Simulation summary

- C16H24Br4N2Zn in P1: r²SCAN+rVV10 shifted to the HSE06 gap principal refractive index at 589 nm (23° from a) 1.64, refractive index for 589 nm light polarised at an angle of 18° to the b-axis 1.84, n(589 nm) at 21° from c 1.86
- Fe3RhPd2 in Cmmm: r²SCAN plasma frequency 5.72 eV, square root of the mean-square Fermi velocity 4.77 ×10⁵ m/s, ρλ 9.39 ×10⁻¹⁶ Ω m², lowest free-carrier plasma energy 5.41 eV, maximum plasma frequency 5.97 eV, electrical resistivity times electron mean free path (ρ·λ) for transport along the best axis 8.65 ×10⁻¹⁶ Ω m²
- BiTeO4F in C2/m: HSE theoretical smallest direct gap 3.63 eV, bandgap calculated with spin–orbit coupling (SOC) 3.37 eV, theoretical minimum vertical band gap in the presence of SOC 3.37 eV
- Ti2Nb4Ga3C3 in C2/c: r²SCAN elastic shear modulus 108 GPa, Young's modulus E 268 GPa, Poisson's ratio 0.25, ρ 6.99 g cm⁻³, bulk modulus B 177 GPa, universal anisotropy factor AU 0.12